V2Au (C2/m, monoclinic) by MACE-MPA-0 (machine-learned potential) → formation energy -0.02 eV/atom
Rb2NiH4(100) (I4/mmm, tetragonal), slab thickness = 11.7 Å by r2SCAN → ionization energy 3.18 eV
InAl2AsSb2 (Cm) by PBEsol → volume 28.8 Å³/atom
CsSnS3(110) (P-1, triclinic), slab thickness = 10.8 Å by HSE06 → ionization energy 5.87 eV
RuCoAl2 (Pmm2), neutral Ru-on-Co antisite (next to 8 Al, 4 Co and 2 Ru), 24-atom cell, from the pure elements by r2SCAN → formation energy -0.36 eV
AuCuSn2(10-10) (P-3m1, trigonal), slab thickness = 3.7 Å by HSE06 → density of states within about 0.2 eV of the Fermi level 0.471 states/eV per atom
VSi2O6 (C2/c) by HSE06 (remark: doubtful: it includes the strain energy of another functional's geometry) → formation energy -2.75 eV/atom
YCuBi2(100) (P4/nmm, tetragonal), slab thickness = 9.0 Å by PBEsol → surface energy 0.80 J/m2
Mg14InBi (P4/mmm), neutral Mg vacancy (site 1 of 5), 32-atom cell by PBEsol → density of states within about 0.4 eV of the Fermi level 0.397 states/eV per atom
LaScZn2 (P4/mmm), Hf substituting for La, 1 in 8 by r2SCAN+D3(BJ)-ATM → substitution energy 1.06 eV
FePt2Zn (P4/mmm, tetragonal) by WC → density of states within about 0.2 eV of the Fermi level 0.480 states/eV per atom, mean Fermi velocity 5.474 10⁵ m/s, spin polarisation near the Fermi level -36.73 %, largest spin moment on one atom 2.890 μB
Ru2Co3, (001) film, about 13 Å thick ({110} on the underlying cubic axes), with Cu for the outermost Ru by HSE06 → net magnetic moment 1.28 μB/atom
YSc4AlN6 (Pm), Hf substituting for Sc (site 4 of 4), 1 in 16 by r2SCAN (remark: doubtful: the cells may differ in a second way, such as a distortion that only some of them made, so their differences needn't come from the stated change) → computed widest gap near the Fermi level 0.677 eV
NbMo3Al2C2 (P3m1, trigonal), neutral Al-on-Mo antisite (site 3 of 3), calculated in a cell of 32 atoms by revTPSS → density of states within about 0.4 eV of the Fermi level 0.528 states/eV per atom
LuY2Fe9 (R-3m) by SevenNet-0 (machine-learned potential) → volume 15.1 Å³/atom
Zr2AgIn (I4/mmm, tetragonal), substitutional Ga on the In site, site fraction 1/8 by HSE06 → density of states within about 0.4 eV of the Fermi level 0.758 states/eV per atom